rVV10 predicts that ReWMo3S9Te in Cm has a volume of 19.5 Å³/atom.